Computed values

optPBE-vdW run on PdAuSn6 (R-3) finished: N(E) within ~0.2 eV of E_F = 0.447 states/eV per atom